Ge₁₃C₃ (space group Cm)
functional: DFT-PBE
average distance from the C site to its 4 nearest neighbors: 2.175 Å

CSi2 (space group C2/m)
functional: DFT-PBE
average distance from the C site to its 4 nearest neighbors: 1.853 Å

SnCSiO₆ (space group P2)
functional: DFT (LDA)
average distance from the C site to its 4 nearest neighbors: 1.372 Å

CSi₁₁ (space group Cm)
functional: DFT-PBE
average distance from the C site to its 4 nearest neighbors: 2.040 Å

CSi₅ (space group C2/m)
functional: DFT (LDA)
average distance from the C site to its 4 nearest neighbors: 1.910 Å

CSn₂N₄ (space group Pm)
functional: DFT-PBE
average distance from the C site to its 4 nearest neighbors: 1.666 Å

CSi7 (space group Pm)
functional: DFT-PBE
average distance from the C site to its 4 nearest neighbors: 2.025 Å

SnGe4C (space group P21)
functional: DFT (r2SCAN)
average distance from the C site to its 4 nearest neighbors: 2.034 Å

SnSi₂CO₈ (space group C2)
functional: DFT (r2SCAN)
average distance from the C site to its 4 nearest neighbors: 1.387 Å

CSi9 (space group Cm)
functional: DFT-PBE
average distance from the C site to its 4 nearest neighbors: 2.025 Å

SnC7 (space group Cm)
functional: DFT-PBEsol
average distance from the C site to its 4 nearest neighbors: 1.734 Å

CSi2O6 (space group C2)
functional: DFT-PBEsol
average distance from the C site to its 4 nearest neighbors: 1.389 Å

Ge₅C₇ (space group Cm)
functional: DFT-PBEsol
average distance from the C site to its 4 nearest neighbors: 1.815 Å